First-principles data

## Cu5Au (Cm, monoclinic)
r²SCAN results
Cu 3d PDOS at EF (states/eV/Cu atom): 0.097
Au 5d PDOS at EF (states/eV/Au atom): 0.093

## SrPaBr6 (C2/c, monoclinic)
r²SCAN+rVV10 results
onset of opposite-spin states below the top of the valence band: 2.32 eV
opposite-spin CBM relative to the overall CBM: 0.41 eV

## RaTe2 (I4/mcm, tetragonal)
HSE06 results
calculated lowest direct bandgap: 1.91 eV
calculated band gap including spin-orbit coupling: 1.17 eV
calculated direct band gap with SOC: 1.78 eV

## Mg4Ag3Ga4 (C2/m, monoclinic)
r²SCAN results
unscreened plasma energy of the conduction electrons: 6.50 eV
minimum principal-axis bare plasma energy ħω_p,min: 4.22 eV
lowest bulk plasmon energy: 11.39 eV
plasmonic quality factor −ε1/ε2 at 633 nm: 0.66
total solar absorptance of an opaque surface: 23 %
daylight transmission at 10 nm thickness: 15 %